First-principles data

Task: estimate the TASK result for an H-containing O vacancy near the interface of Al2O3 on an In-terminated InP(001) surface (0.1 Å into the amorphous Al2O3 from interface 1, the upper cation-terminated (001) face of InP against Al2O3) (remark: one site in one model; includes a wider rearrangement of the stack; the same calculation in HSE06 missed its lab check).
Answer: E(+1/0) − EV, with EV of InP 1.22 eV and E(0/-1) − EV, with EV of InP 1.77 eV